First-principles data

r2SCAN run on Ga substituting for Ge in plane 3 (site 3, 2 Ge and 2 Si neighbors) at the a-Ti0.50(Si,Ge)0.50/Si0.5Ge0.5 interface, sample 10 finished: volume change on adding the dopant = -3.86 Å^3, energy retained once the dopant has been removed = 2e-05 eV, absolute residual volume change after dopant removal = 0.072 Å^3